Computed values

Crystal  System  Functional  Remark  Result
amorphous SiO2 surface carrying 4.1 × 10¹⁴ OH/cm²  gain peak (mostly the scissor of CH2 bonded to C and Si) in the infrared difference spectrum (after less before, reacting groups only, field normal to the surface, 20 cm-1 line width) of the step O-H* + O-Si(nPr)Cl2* → (O)2Si(nPr)Cl* + HCl (earlier: Si(nPr)Cl3 binds at O-H and loses Cl as HCl), 1.5 nm² cell  r2SCAN+rVV10  such values missed their lab check in r2SCAN+rVV10; one small patch, and a learned potential made the glass; the product may have lower forms  harmonic vibrational frequency 1424 cm⁻¹
monoclinic HfO2  lutetium–scandium complex (Lu_Hf–Sc_Hf), charge -1, spin 1/2, about C1 symmetry, nucleus: Lu with 7 O at 2.14 to 2.33 Å, part of the defect, 2.24 Å from the atom with the most spin  HSE06  this charge is never the stable one; the isotropic part lacks core polarization  principal hyperfine value of Lu-175, smallest in magnitude -31.9 MHz; principal ¹⁷⁵Lu hyperfine value (middle in size) -34.9 MHz; principal ¹⁷⁵Lu hyperfine value (largest in size) -37.3 MHz